DFT results

Within r2SCAN on HSE06 geometries, Sn on Al's site in wurtzite AlN (P63mc) (charge 0, spin 1/2, about Cs symmetry, nucleus: N with 3 Al at 1.85 to 1.88 Å and 1 Sn at 2.16 Å, 2.16 Å from the atom with the most spin, mean of 3 alike) (remark: this charge is never the stable one; in a test radical the isotropic part was over 25% off the all-electron value) is found to have a ¹⁴N Fermi contact hyperfine constant of 72.1 MHz and an axial part b of the ¹⁴N hyperfine interaction (A∥ = a_iso + 2b) of 7.35 MHz.